First-principles data

| formula | space group | case | theory | remark | formation energy [eV per atom] | measured |
|---|---|---|---|---|---|---|
| Si$_{6}$CGe$_{5}$ | #8 | - | PBE | - | 0.2 | - |
| quartz (silicon dioxide) | #152 | - | PBEsol | doubtful: it includes the strain energy of another functional's geometry | -2.8 | formation enthalpy = -910.7 kJ/mol (alpha quartz, single crystal, 298.15 K) |
| SnGe$_{5}$ | #44 | - | PET-OMat-S (machine-learned potential) | - | 0.0 | - |
| Ga$_{2}$AlAs$_{2}$Sb | #156 | - | PBEsol | - | -0.2 | - |
| Sr$_{4}$PtAu$_{3}$As$_{4}$ | #194 | - | PBE | - | -1.0 | - |
| Al₄Bi₂LaO₁₂Sc | P4̄2m | - | PBEsol | - | -2.7 | - |
| RbSbF$_{6}$ (rubidium hexafluoroantimonate) | #148 | - | SevenNet-l3i5+D3(BJ) (machine-learned potential) | - | -2.7 | - |
| MoReS$_{4}$ | #8 | two-dimensional structure, thickness 1 layer | PET-OMAD-S (machine-learned potential) | doubtful: it includes the strain energy of another functional's geometry | -0.7 | - |
| PdPtSn8 | C222 | - | PBE | doubtful: it includes the strain energy of another functional's geometry | -0.3 | - |
| In$_{2}$AlGaO$_{6}$ | #146 | - | LDA | doubtful: it includes the strain energy of another functional's geometry | -2.2 | - |
| PdPt$_{3}$S$_{3}$Te | #6 | - | r²SCAN | doubtful: it includes the strain energy of another functional's geometry | -0.4 | - |
| Ti$_{2}$N$_{2}$O | #36 | - | SevenNet-0 (machine-learned potential) | - | -1.9 | - |
| Cd$_{4}$Te$_{3}$Se | #215 | - | vdW-DF-cx | - | -0.3 | - |
| BaSnHfZrO$_{6}$ | #42 | - | PBE | - | -3.0 | - |
| Ag$_{3}$NbS$_{4}$ | #215 | - | PBE | - | -0.5 | - |
| TiTaC$_{2}$ | #166 | - | r²SCAN | doubtful: it includes the strain energy of another functional's geometry | -0.9 | - |